{"formula": "SiC", "sg": "P63mc", "case": "interstitial C at the Si core of the basal 90° Shockley partial, 4H polytype, Burgers vector 1/3⟨1-100⟩, line along ⟨11-20⟩, glide plane (0001), core structure: glide set, with the single-period reconstruction, one defect per 12.3 Å of line", "xc": "r²SCAN", "remark": "this method missed its lab check in Si; may include the metastable core's own relaxation", "Eb to the dislocation (q = 0, Eb > 0 attractive) [eV]": 3.85, "Eb to the dislocation (q = +1, Eb > 0 attractive) [eV]": 3.79, "Eb to the dislocation (q = -1, Eb > 0 attractive) [eV]": 4.52, "Eb to the dislocation (q = -2, Eb > 0 attractive) [eV]": 4.79}